ωB97M-V//r2SCAN+rVV10 run on clean Al-adatom AlN(000-1)-(2×2) surface, neutral In atom on Al's site, 1.00 nm² cell (remark: r2SCAN+rVV10 missed its lab check) finished: segregation energy from the sixth atomic layer to the second atomic layer (negative if favourable) = -1.30 eV, segregation energy from the sixth atomic layer to the fourth atomic layer (negative if favourable) = -0.05 eV